Computed values

Task: estimate the r2SCAN+D3(BJ)-ATM result for zeta-V4C3(10-11) (7.5-Å-thick slab).
Answer: E_surf 3.87 J/m2

Q: What does M06-2X give for Cd2GeAs4 (Pnma)?
A: The theoretical largest energy gap near the Fermi level is 3.001 eV and the theoretical energy gap between occupied and unoccupied states is 3.001 eV.

Task: estimate the r2SCAN+D3(BJ) result for Pd6CuAl2(001) (Fmmm) (6.1-Å-thick slab).
Answer: WF 4.80 eV

Task: estimate the HSE result for CeRuAsO (P4/nmm) (remark: doubtful: it includes the strain energy of another functional's geometry).
Answer: formation energy from the elements -2.18 eV per atom

Task: estimate the r²SCAN result for Ru_Ir (site 2 of 3) in La2Ir5B4 (Fmmm) (on 1 of 15 sublattice sites).
Answer: energy of substitution 0.01 eV

Q: What does SevenNet-l3i5 (machine-learned potential) give for InAl2Sb3(100) (C2) (6.7-Å-thick slab)?
A: The E_surf is 0.38 J/m2.

Q: What does r2SCAN+D3(BJ)-ATM give for Ge_N (site 1 of 2) in alpha-strontium cyanamide (on 1 of 16 sublattice sites)?
A: The total magnetization of the cell is 1 μ_B and the maximum local spin moment is 0.105 μ_B.

Task: estimate the r²SCAN result for ZrTi2V2N5(110) (I4/mmm) (8.5-Å-thick slab).
Answer: density of states within about 0.2 eV of the Fermi energy 0.535 states/eV per atom

Q: What does HSE give for V_Te[0] (site 4 of 4) in MgCd7Te8 (Fmm2) (32 atoms/cell)?
A: The mean outward displacement of first-shell atoms from the defect site is -0.293 angstrom and the largest atomic shift in the host crystal is 1.084 angstrom.

Task: estimate the BEEF-vdW result for AlB2-type titanium diboride.
Answer: density of states within about 0.4 eV of the Fermi energy 0.146 states/eV per atom

Task: estimate the r2SCAN+rVV10 result for CoPt3Ni2 (C2/m).
Answer: density of states within about 0.2 eV of the Fermi energy 0.899 states/eV per atom, degree of spin polarisation around EF -64.34 % and maximum local spin moment 2.141 μ_B

Q: What does r²SCAN give for a (100)-oriented film of BaCaZn (approximately 14 Å thick, indexed in the ordered unit cell, with Mg on the outermost Ca sites)?
A: The WF is 2.69 eV.

Task: estimate the GGA-PBEsol result for P_S in gallium(II) sulfide (GaS) (Pnnm) (on 1 of 16 sublattice sites).
Answer: theoretical largest energy gap near the Fermi level 1.479 eV and theoretical energy gap between occupied and unoccupied states 0.000 eV
Experimentally, undoped GaS (P63/mmc) has a band gap of 2.5 eV.

Task: estimate the PET-MAD-S 1.6 (machine-learned potential) result for Sc5Au4In (P4/mmm).
Answer: wavenumber of the lowest-lying optical phonon at the Brillouin zone centre (negative if imaginary) 35.57 cm-1

Task: estimate the GGA-PBEsol result for Ru substituting for Be in BeO (P42/mnm) (1 in 16) (remark: doubtful: the cell isn't fully relaxed).
Answer: energy of substitution 9.70 eV

Task: estimate the DD-r2SCANH result for Mg2CdHgSe4 (I-42m).
Answer: theoretical largest energy gap near the Fermi level 2.416 eV and theoretical energy gap between occupied and unoccupied states 2.416 eV